Calculated properties

Ti6N2O in P-31m, (10-10)-oriented surface, 8.9-Å-thick slab by PBEsol -> D(E) averaged from about 0.2 eV below to about 0.2 eV above EF 0.804 states/eV per atom
Ba2Mg6SiGe2 in Amm2 by LDA (remark: doubtful: it includes the strain energy of another functional's geometry) -> formation energy from the elements -0.33 eV per atom
MgTi2O5 in C2/c, Bi substituting for Ti, 1 in 12 by r²SCAN -> calculated ε(lowest unoccupied) − ε(highest occupied) 0.432 eV
YAgSn2Se4 in P2/m, neutral selenium-on-silver antisite defect (SeAg), 32-atom simulation cell by LDA -> calculated largest eigenvalue gap in the neighborhood of the Fermi level 0.452 eV, calculated ε(lowest unoccupied) − ε(highest occupied) 0.000 eV